DFT results

When Ba3IrO6 [R-3] is calculated with HSE, the calculated band gap Eg is 1.94 eV.
When Ba8Na4IBr3O24 [No. 221] is calculated with r²SCAN, the enthalpy of formation is -1.67 eV/atom.
We ran r²SCAN on Mg3IrO6 [P21/c] and found that its net magnetization is 0.00 μB per atom.
We ran r2SCAN+rVV10 on GeSiN2S [No. 14] and found that its net magnetization is 0.00 μB per atom.
We ran r²SCAN on ZnCoVTi2Si [No. 59] (remark: the magnetic order is undecided) and found that its maximum magnetic moment on an individual atom is 1.65 μ_B, its net magnetization is 0.17 T, its absolute value of the spin polarization at EF is 25 % and its energy of the lowest non-ferromagnetic order relative to the ferromagnetic state is 0.0 meV per magnetic atom.
When BeMgCaP2 [No. 11] is calculated with a learned potential, on a structure that the potential relaxed and DFT didn't, the volume of the MLFF-optimized structure without DFT optimization is 18.56 Å^3/atom, the E_f (MLIP energy and geometry, not DFT-relaxed) is -0.925 eV/atom and the ML-potential decomposition energy (negative if stable, structure relaxed by the potential and not by DFT) is 64 meV/atom.
We ran r²SCAN on Ta3N2 [No. 157] and found that its V/N is 12.3 Å^3/atom.
When InGeSb [No. 156] is calculated with r2SCAN+rVV10, the mass density is 5.57 g/cm³, the energy above the convex hull of competing phases is 127 meV/atom, the atomization energy per atom is 3.18 eV/atom and the electronic density of states at the Fermi level N(EF) is 0.08 per eV per atom.
We ran r²SCAN on ZnSrSb3 [No. 129] and found that its enthalpy of formation is -0.36 eV/atom.
When orthorhombic PdS2 [No. 61] is calculated with HSE, the calculated direct gap Eg^dir is 1.66 eV.
When the (111) surface of KTlBr4 [P212121] is calculated with r2SCAN+rVV10, the specific surface energy is 0.20 J m-2.
We ran HSE on ordered Cd0.5Zn0.5O [No. 115] and found that its calculated band gap Eg is 1.45 eV.
We ran r²SCAN on Ir12SrBa3Na2K2Ge12 [No. 99] and found that its mass density is 9.19 g/cm³, its energy above the convex hull of competing phases is 18 meV/atom, its atomization energy per atom is 5.07 eV/atom and its electronic density of states at the Fermi level N(EF) is 0.27 per eV per atom.
We ran r²SCAN on Ga2InGe3 [No. 40] and found that its enthalpy of formation is 0.05 eV/atom.
When a (01-18)-oriented surface of Sr2Sb2Te3 [No. 166] is calculated with r2SCAN+rVV10, the specific surface energy is 0.41 J m-2.
When Lu2ZnO4 [P63/mmc] is calculated with r²SCAN, the V/N is 13.3 Å^3/atom.